| formula | symmetry | theory | remark | result |
|---|---|---|---|---|
| FeSnAs | Fmmm | r2SCAN+rVV10 | - | largest atomic moment 2.61 μB; magnetisation 0.00 T; size of the spin polarisation at Fermi level 0.00 %; lead of parallel spins over the best other order -25 meV per magnetic atom |
| BaSc2Sn3 | P-1 | r²SCAN | the magnetic order is undecided | largest atomic moment 0.14 μB; magnetisation 0.00 T; size of the spin polarisation at Fermi level 0.00 %; lead of parallel spins over the best other order 0.0 meV per magnetic atom |
| orthorhombic GaTiO<sub>3</sub> | Cmcm, #63 | r2SCAN+U | - | largest atomic moment 0.74 μB; magnetisation 0.00 T |
| tetragonal Mn<sub>2</sub>Ir<sub>2</sub>Al | I4/mmm, #139 | r²SCAN | - | largest atomic moment 3.82 μB; magnetisation 0.00 T; size of the spin polarisation at Fermi level 0.00 %; lead of parallel spins over the best other order -347 meV per magnetic atom |